DFT results

amorphous Ga-Zn-O with Ga:Zn = 1:1, Zn atom (bonded to 4 O at 1.87 to 2.07 Å), sample 2, generated by quenching, no defect introduced / DFT-r2SCAN (remark: such values missed their lab check; a learned potential made the glass) / electric quadrupole interaction constant C_Q(⁶⁷Zn): -22.9 MHz / quadrupolar asymmetry: 0.67
amorphous phase of In-Ga-Zn-O with 3:1:1 cation stoichiometry, Zn atom (bonded to 4 O; 3.49 Å from the defect) at an O vacancy (charge +2; the missing O was bonded to 3 In; nearest metals In at 2.1 Å, In at 2.2 Å, In at 2.3 Å, In at 3.2 Å and In at 3.3 Å) / DFT-r2SCAN (remark: such values missed their lab check; a learned potential made the glass) / electric quadrupole interaction constant C_Q(⁶⁷Zn): 24.7 MHz / quadrupolar asymmetry: 0.28
amorphous phase of In-Ga-Zn-O with 5:1:3 cation stoichiometry, Zn atom (neighbours O at 1.98, 1.99 and 1.99 Å; H at 1.63 Å; nearest metal Zn at 2.86 Å; 1.63 Å from the defect) at interstitial H (charge -1; as H on metal; nearest metals Zn at 1.6 Å, Zn at 1.7 Å, Zn at 2.9 Å, In at 2.9 Å and Ga at 3.0 Å) / HSE06 on r²SCAN geometries (remark: such values missed their lab check; a learned potential made the glass; usually not the lowest form at this charge) / electric quadrupole interaction constant C_Q(⁶⁷Zn): -8.6 MHz / quadrupolar asymmetry: 0.26
InGaZnO<sub>4</sub> in the amorphous phase, Zn atom (bonded to 4 O; 3.97 Å from the defect) at an O vacancy (charge +2; the missing O was bonded to 2 In and 1 Zn; nearest metals In at 2.2 Å, Ga at 2.4 Å, Zn at 2.7 Å, Ga at 3.0 Å and In at 3.0 Å) / LAK on r²SCAN geometries (remark: such values missed their lab check; a learned potential made the glass) / electric quadrupole interaction constant C_Q(⁶⁷Zn): 26.3 MHz
amorphous In-Zn-O with In:Zn = 1:2, Zn atom (bonded to 4 O at 1.92 to 2.13 Å), sample 2, generated by quenching, no defect introduced / DFT-r2SCAN (remark: such values missed their lab check; a learned potential made the glass) / electric quadrupole interaction constant C_Q(⁶⁷Zn): 40.6 MHz / quadrupolar asymmetry: 0.58
amorphous phase of In-Ga-Zn-O with 1:2:1 cation stoichiometry, Zn atom (bonded to 4 O; 3.53 Å from the defect) at an O vacancy holding one H (charge +1; as H on metal; the missing O was bonded to 1 In, 1 Ga and 1 Zn; nearest metals Ga at 1.7 Å, Zn at 1.9 Å, In at 2.9 Å, Zn at 3.5 Å and Ga at 3.5 Å) / HSE06 on r²SCAN geometries (remark: such values missed their lab check; a learned potential made the glass; includes a lasting rearrangement of the glass) / electric quadrupole interaction constant C_Q(⁶⁷Zn): 20.2 MHz
amorphous phase of In-Ga-Zn-O with 3:1:2 cation stoichiometry, Zn atom (bonded to 4 O; 3.55 Å from the defect) at an O vacancy (charge 0; the missing O was bonded to 2 In and 1 Ga; nearest metals In at 1.5 Å, In at 1.6 Å, Ga at 2.9 Å, Ga at 3.1 Å and In at 3.4 Å) / DFT-r2SCAN (remark: such values missed their lab check; a learned potential made the glass; it may ionize in a larger cell; includes a lasting rearrangement of the glass; the sign means little, as η is near 1) / electric quadrupole interaction constant C_Q(⁶⁷Zn): -16.5 MHz / quadrupolar asymmetry: 1
amorphous Ga-Zn-O with Ga:Zn = 5:1, Zn atom (bonded to 4 O; to 5 O without the defect; 2.77 Å from the defect) at interstitial H (charge -1; as a hydroxyl; nearest metals Ga at 2.3 Å, Zn at 2.8 Å, Ga at 3.0 Å, Ga at 3.1 Å and Ga at 3.1 Å) / LAK on r²SCAN geometries (remark: such values missed their lab check; a learned potential made the glass; metals trap two of the electrons, and in HSE06 such forms are almost never as stable as charge +1) / electric quadrupole interaction constant C_Q(⁶⁷Zn): 19.2 MHz